Computed values

With HSE, we obtain for K2Na2MgZn3P4 (space group Fmm2) (+2% uniaxial strain along [100]) a calculated band gap of 1.58 eV.

Calculations on TlMgAlI2Br4 (space group C2) with GGA-PBEsol (remark: without LO-TO splitting) yield a highest optical phonon frequency at Γ of 310 1/cm.

Calculations on NiB2 (space group #194) with r²SCAN yield a volumetric mass density of 5.584 g cm⁻³, an avg. NN distance rNN of 1.880 angstrom, a lattice parameter a of 2.910 angstrom, a c lattice constant of 6.512 angstrom and a ⟨dNN⟩ (Ni site, 8-fold coordination) of 2.076 angstrom.

With PET-OMAD-S (machine-learned potential), we obtain for Hf5TiS6 (space group #189) (+2% biaxial strain parallel to (0001), zero out-of-plane strain) a wavenumber of the lowest-lying optical phonon at the Brillouin zone centre (negative if imaginary) of 113.0 1/cm.

Calculations on CuGa3As2Te2 (space group #115) with BEEF-vdW yield a wavenumber of the lowest-lying optical phonon at the Brillouin zone centre (negative if imaginary) of 38.71 1/cm.

Calculations on SrRu2S4O2 (space group C2) (-1% biaxial strain in the (001) plane) with MACE-MPA-0 (machine-learned potential) (remark: doubtful: it relaxed to a cell whose proportions differ from the given one's by over 8%) yield a total energy per atom referenced to zero strain of 0.292 meV atom⁻¹ and a ⟨σ∥⟩ (tension positive) of -0.213 GPa.

With HSE, we obtain for Fe7Pd (space group #166) a mean density of states in a window of roughly ±0.2 eV centred on EF of 0.346 states/eV per atom, a spin polarisation near the Fermi level of -34.27 % and a maximum site-projected spin moment of 3.336 μB.

Calculations on SrGeSn2O6 (space group #44) with GGA-PBEsol yield an E_form of -1.85 eV/atom.

With r²SCAN+D4, we obtain for Ba2PoTe (space group #123) a frequency of the highest optical mode at Γ in the computed cell of 96.83 1/cm.

With r²SCAN, we obtain for Mg2ZnAs2 (space group P3m1) a lattice parameter a of 4.137 angstrom, a c lattice constant of 6.732 angstrom, a volumetric mass density of 4.390 g cm⁻³, an avg. NN distance rNN of 2.607 angstrom, a shortest center-to-vertex distance in the Zn coordination polyhedron of 2.541 angstrom and a longest Zn–neighbour distance in the first coordination sphere of 2.975 angstrom.

With HSE, we obtain for Cd4Hg2Se2TeS3 (space group C2) (at 6 GPa) a volume of 25.8 Å³/atom.

Calculations on NaLi3Be2Te4 (space group Cm) with HSE yield an E_form of -0.80 eV/atom.